Calculated properties

Task: estimate the PBEsol ΔSCF on r2SCAN+rVV10 geometries result for a surface Co atom (bonded to 9 Co, and to Zn of the adsorbate; level with the adsorbate-free surface's top heavy atom; one of 3 alike) beside the adsorbed product of the step ZnEt2 → ZnEt* + Et* on clean Co(0001) surface (adsorbate coverage of 1.19 per nm²) (remark: its lab check passed, but had no case like this; its calibration, in a metal, may not carry over; the product may have lower forms; about the mean of a spin-split line).
Answer: binding energy of the Co 2p3/2 photoemission line (zero at the Fermi level, calibrated using one measured line) 778.22 eV

Task: estimate the PBEsol ΔSCF on r2SCAN+rVV10 geometries result for a surface Co atom (bonded to 7 Si, and to Hf of the adsorbate; 0.6 Å below the adsorbate-free surface's top heavy atom; one of 3 alike) beside reacted HfI4 (split into HfI3 (on Co and Si) and I (on Co and Si)) on clean CoSi2(111) with the surface stacking sequence Si/Co/Si (adsorbate coverage of 0.91 per nm²) (remark: its lab check passed, but had no case like this; its calibration, in a metal, may not carry over; other products may be lower).
Answer: binding energy of the Co 2p3/2 photoemission line (zero at the Fermi level, calibrated using one measured line) 778.49 eV